Calculated properties

Q: What does DD-RSH-CAM give for Rh on the Zr site (Rh_Zr) in ordered Hf0.5Zr0.5O2 [P-1, triclinic] (ordered phase of the alloy) (remark: this charge state isn't settled)?
A: The distance from the Rh atom to its nearest neighbour, O (charge +5) is 1.84 Å, the displacement of the Rh atom from the lattice site (charge +5) is 0.30 Å, the distance from the Rh atom to its nearest neighbour, O (charge +3) is 1.85 Å, the displacement of the Rh atom from the lattice site (charge +3) is 0.44 Å, the distance from the Rh atom to its nearest neighbour, O (charge +1) is 1.91 Å and the displacement of the Rh atom from the lattice site (charge +1) is 0.29 Å.